Calculated properties

At the rev-vdW-DF2 level, the (010) facet of CuRuBC in Amm2 (thickness t = 3.5 Å) (remark: doubtful: it includes the strain energy of another functional's geometry) shows a specific surface energy of 1.97 J/m2.

At the r2SCAN+rVV10 level, the (100) facet of Ni$_{2}$PI in Pmn2$_{1}$ (thickness t = 5.2 Å) (remark: doubtful: it includes the strain energy of another functional's geometry) shows a specific surface energy of 0.53 J/m2.

According to PBE, the (100) facet of Mo$_{2}$W$_{3}$ in C2/m (thickness t = 19.5 Å) has a specific surface energy of 3.36 J/m2.

According to r2SCAN, the (100) facet of Al$_{2}$Sc$_{3}$N$_{5}$ in C2/m (thickness t = 13.9 Å) has a specific surface energy of 2.00 J/m2.

According to PBEsol, the (100) facet of NbTiO$_{4}$ in Cmmm (thickness t = 9.9 Å) has a specific surface energy of 0.96 J/m2.

According to PBEsol, the (001) facet of Sn$_{2}$Ni$_{3}$Cu in Immm (thickness t = 12.8 Å) (remark: doubtful: it includes the strain energy of another functional's geometry) has a specific surface energy of 1.18 J/m2.

According to PET-OMAD-S (machine-learned potential), the (010) facet of LiBC$_{5}$ in Amm2 (thickness t = 7.6 Å) has a specific surface energy of 3.58 J/m2.

According to MEAM (force field), the (001) facet of Ni$_{2}$Fe$_{3}$ in Immm (thickness t = 19.7 Å) has a specific surface energy of 2.19 J/m2.

According to PET-MAD-S 1.6 (machine-learned potential), the (100) surface of CaCdF4 in Pmmn (7.8 Å film) has a specific surface energy of 0.72 J/m2.

According to MACE-MPA-0 (machine-learned potential), the (110) facet of TiHfO$_{4}$ in C2/m (thickness t = 7.2 Å) has a specific surface energy of 0.54 J/m2.

According to MACE-MPA-0 (machine-learned potential), the (100) facet of anatase-type ZrO$_{2}$ (thickness t = 4.0 Å) has a specific surface energy of 0.73 J/m2. Measurements on ZrO2 (phase not stated) find a mean surface energy of 0.6 J/m².

According to SevenNet-0 (machine-learned potential), the (11$\bar{2}$0) facet of NiSe in R3m (thickness t = 4.9 Å) has a specific surface energy of 0.34 J/m2.

At the LDA level, the (110) facet of Sn$_{3}$Au in P4/mmm (thickness t = 6.3 Å) (remark: doubtful: it includes the strain energy of another functional's geometry) shows a specific surface energy of 0.62 J/m2.

According to PET-OMAD-S (machine-learned potential), the (111) facet of fluorite CdF$_{2}$ (thickness t = 15.6 Å) has a specific surface energy of 0.40 J/m2.

At the PBE level, the (100) facet of Pb$_{2}$Ru in P4$_{2}$/mnm (thickness t = 16.8 Å) (remark: doubtful: it includes the strain energy of another functional's geometry) shows a specific surface energy of 0.88 J/m2.

According to EAM (force field), the (001) facet of Mo$_{2}$W in Cmcm (thickness t = 4.4 Å) has a specific surface energy of 2.30 J/m2.

According to PBE, the (101) facet of NiNbSi in P4$_{2}$/mmc (thickness t = 13.2 Å) has a specific surface energy of 1.55 J/m2.

At the PET-OMat-S (machine-learned potential) level, the (101) facet of PtS in P4$_{2}$/mmc (thickness t = 6.0 Å) shows a specific surface energy of 0.62 J/m2.

According to MEAM (force field), the (10$\bar{1}$0) facet of hexagonal close-packed Pb (thickness t = 17.9 Å) has a specific surface energy of 0.36 J/m2. Experimentally, Pb (Fm-3m) has a mean surface energy of 0.62 J/m² (high temperature, printed temperature unit doubtful).

According to PBE, the (11-20) surface of In2CuIrSn2 in R-3m (4.5 Å film) (remark: doubtful: it includes the strain energy of another functional's geometry) has a specific surface energy of 0.67 J/m2.

At the r2SCAN level, the (111) facet of Ir$_{3}$V in Pm$\bar{3}$m (thickness t = 11.0 Å) shows a specific surface energy of 2.75 J/m2.

At the PET-OMat-S (machine-learned potential) level, the (010) surface of WMo in Imma (8.9 Å film) shows a specific surface energy of 3.00 J/m2.

At the r2SCAN level, the (10$\bar{1}$0) facet of ScMg$_{2}$ in P6$_{3}$/mmc (thickness t = 11.1 Å) shows a specific surface energy of 0.92 J/m2.

According to PBE, the (001) facet of NbTa$_{2}$C$_{3}$ in Immm (thickness t = 14.3 Å) has a specific surface energy of 3.30 J/m2.